DFT results

| Compound | System | Theory | Remark | Shortest nonbonded distance from adsorbate F to surface Ge [Å] | Largest change in F-N bond length on adsorption [Å] |
|---|---|---|---|---|---|
| NF3 on H-terminated Si0.5Ge0.5(100)-(2×1), with one H per dimer atom | coverage 0.82 per nm², intact | r2SCAN+rVV10 | one random arrangement of the alloy; at best metastable, as a reacted form is lower in r2SCAN+rVV10 | 3.38 | 0.011 |